Calculations on cubic Rh2Mg3Si in Fd-3m with DFT-r2SCAN yield a wavelength (dip in reflectance) of 520 nm and a reflectance (dip in reflectance) of 50 %.